Computed values

With r²SCAN on HSE06 geometries, we obtain for the N–N complex (N(O)–N(O)) in rutile germanium dioxide (charge 0, spin 1, about C2h symmetry, nucleus: Ge with 5 O at 1.86 to 1.92 Å and 1 N at 1.91 Å, 1.91 Å from the atom with the most spin, mean of 4 alike) (remark: the isotropic part lacks core polarization) an a_iso(⁷³Ge) of 9.44 MHz and a ⁷³Ge axial hyperfine parameter b (defined by A∥ = a + 2b) of 0.27 MHz. Calculations on the Zn–Ge complex (Zn(Al)–Ge(Al)) in alpha-alumina in R-3c (charge -1, spin 1/2, about C3 symmetry, nucleus: Ge with 6 O at 1.99 to 2.07 Å, part of the defect and with the most spin) with DD-PBE0 on HSE06 geometries (remark: this charge is never the stable one; the isotropic part lacks core polarization) yield an a_iso(⁷³Ge) of -1612 MHz and a ⁷³Ge axial hyperfine parameter b (defined by A∥ = a + 2b) of -3.54 MHz. With r²SCAN on HSE06 geometries, we obtain for Bi on Ge's site next to C on Ge's site in diamond-cubic Ge in Fd-3m (at the measured lattice, charge 0, spin 1/2, about C3v symmetry, nucleus: Ge with 3 Ge at 2.43 Å and 1 Bi at 2.72 Å, 4.47 Å from the atom with the most spin, mean of 3 alike) (remark: the isotropic part lacks core polarization) an a_iso(⁷³Ge) of -18.9 MHz and a ⁷³Ge axial hyperfine parameter b (defined by A∥ = a + 2b) of -3.80 MHz.